trigonal LaMg2Si2 [P-3m1] by MS2 → calculated electronic band gap 0.00 eV
tetragonal CoPt2Zn [P4mm], lattice parameters set to CoNi2Zn values by GGA-PBEsol → calculated electronic band gap 0.00 eV
cubic BaPbGe2O6 [Fm-3m] by MS2 → calculated electronic band gap 0.00 eV
cubic Cd3SnO [Pm-3m] by OFR2 → calculated electronic band gap 0.00 eV
trigonal SnAs4Se7 [P-3m1], +1.2% [11-20] uniaxial strain by HSE → calculated electronic band gap 0.44 eV
trigonal ordered Al0.5In0.5SiO3 [P312] by DFT-LDA → calculated electronic band gap 0.29 eV
cubic VMo3 [Fm-3m], at p = 7.5 GPa by GGA-PBEsol → calculated electronic band gap 0.00 eV
rhombohedral GaCoF6 [R-3], lattice parameters set to CrCoF6 values by WC → calculated electronic band gap 0.00 eV